We ran DFT (r2SCAN) on the (110) surface of BaMgH₄ (#63) (3.9 Å thick) and found that its surface energy γ is 0.54 J m⁻².
We ran DFT-PBEsol on the (11-20) surface of Co4ZnGa3 (R-3m) (10.0 Å film) and found that its surface energy γ is 2.01 J m⁻².
We ran DFT (r2SCAN) on the (110) surface of Cs₂TlMnCl₆ (#225) (11.2 Å thick) and found that its surface energy γ is 0.19 J m⁻².
When the (101) surface of Sc₃Cu₂Al (#123) (9.2 Å thick) is calculated with hybrid DFT (HSE06) (remark: doubtful: it includes the strain energy of another functional's geometry), the surface energy γ is 1.68 J m⁻².
When the (100) surface of SrTiIr (#129) (10.7 Å thick) is calculated with DFT-PBEsol, the surface energy γ is 1.25 J m⁻².
When the (110) surface of cesium hexachloroselenate (#225) (10.9 Å thick) is calculated with DFT (r2SCAN), the surface energy γ is 0.12 J m⁻².
We ran DFT (r2SCAN) on the (010) surface of CaY2Te3 (Immm) (12.2 Å film) and found that its surface energy γ is 0.39 J m⁻².
We ran DFT-PBEsol on the (10-11) surface of BaCa₂P₂ (#164) (3.6 Å thick) and found that its surface energy γ is 0.54 J m⁻².
We ran DFT-PBEsol on the (001) surface of Ti₂VC₂ (#12) (16.6 Å thick) and found that its surface energy γ is 2.74 J m⁻².
When the (001) surface of Pd₄Ag₅ (#139) (4.0 Å thick) is calculated with EAM (force field), the surface energy γ is 1.25 J m⁻².
When InAs (F-43m) is measured, the surface energy is 0.43 J/m² (single crystal, (110) face, indentation). When the (001) surface of indium(III) arsenide (#136) (4.3 Å thick) is calculated with MACE-MPA-0 (machine-learned potential), the surface energy γ is 0.45 J m⁻².
We ran DFT-PBEsol on the (111) surface of Li2PtH6 (Fm-3m) (11.4 Å film) and found that its surface energy γ is 0.19 J m⁻².
When the (010) surface of Ba₅ZnIn₂ (#55) (14.1 Å thick) is calculated with SOGGA (remark: doubtful: it includes the strain energy of another functional's geometry), the surface energy γ is 0.39 J m⁻².
When the (110) surface of Ti4CoZn3 (P4/mmm) (6.4 Å film) is calculated with DFT (r2SCAN) (remark: doubtful), the surface energy γ is 1.77 J m⁻².
When the (001) surface of PbTe₂ (#205) (11.4 Å thick) is calculated with WC (remark: doubtful: it includes the strain energy of another functional's geometry), the surface energy γ is 0.23 J m⁻².
When the (101) surface of BaScAu (#129) (12.1 Å thick) is calculated with DFT-PBEsol, the surface energy γ is 0.85 J m⁻².
We ran DFT (r2SCAN) on the (010) surface of Zr₂NiSi₂ (#12) (7.7 Å thick) and found that its surface energy γ is 2.44 J m⁻².
When the (010) surface of Pb₄SnS₄Se (#8) (4.2 Å thick) is calculated with PET-OMat-S (machine-learned potential), the surface energy γ is 0.15 J m⁻².
When the (010) surface of Si2C (P2/m) (7.7 Å film) is calculated with SCAN+rVV10 (remark: doubtful: it includes the strain energy of another functional's geometry), the surface energy γ is 2.10 J m⁻².
We ran hybrid DFT (HSE06) on the (110) surface of W2Co3Pt4 (C2/m) (10.3 Å film) (remark: doubtful: it includes the strain energy of another functional's geometry) and found that its surface energy γ is 2.68 J m⁻².
We ran DFT-PBEsol on the (10-10) surface of PtAgBi₂ (#164) (7.7 Å thick) and found that its surface energy γ is 0.67 J m⁻².
When the (101) surface of L10 VRh (10.8 Å thick) is calculated with MS-B86bl (remark: doubtful: the cells may differ in a second way, such as a distortion that only some of them made, so their differences needn't come from the stated change), the surface energy γ is 2.36 J m⁻².
When the (100) surface of CaPdBN (#129) (13.1 Å thick) is calculated with r2SCAN+SOC (remark: doubtful: it includes the strain energy of another functional's geometry), the surface energy γ is 1.35 J m⁻².
When the (11-20) surface of TiVMo₂N₄ (#187) (4.2 Å thick) is calculated with WC (remark: doubtful: it includes the strain energy of another functional's geometry), the surface energy γ is 3.03 J m⁻².
When the (110) surface of AuAgIn (I4mm) (12.6 Å film) is calculated with DFT (r2SCAN), the surface energy γ is 0.48 J m⁻².
When the (001) surface of ScZr₂Bi (#63) (4.3 Å thick) is calculated with DFT-PBEsol, the surface energy γ is 1.40 J m⁻².
When the (010) surface of Pd₃AgTe (#11) (9.4 Å thick) is calculated with DFT (r2SCAN), the surface energy γ is 0.79 J m⁻².
When the (101) surface of TaWSi₄ (#123) (12.0 Å thick) is calculated with DFT (LDA) (remark: doubtful: it includes the strain energy of another functional's geometry), the surface energy γ is 2.49 J m⁻².
We ran PET-OMat-S (machine-learned potential) on the (100) surface of Pt₂AuAg₈ (#12) (14.0 Å thick) and found that its surface energy γ is 1.34 J m⁻².
When the (100) surface of AgCuS (Pnma) (11.9 Å film) is calculated with DFT-PBEsol, the surface energy γ is 0.69 J m⁻².
When the (100) surface of InGa₄As₅ (#119) (6.1 Å thick) is calculated with r2SCAN+rVV10, the surface energy γ is 0.85 J m⁻².
When the (100) surface of Ta₂SnSe₄ (#44) (5.1 Å thick) is calculated with SevenNet-l3i5 (machine-learned potential), the surface energy γ is 0.61 J m⁻².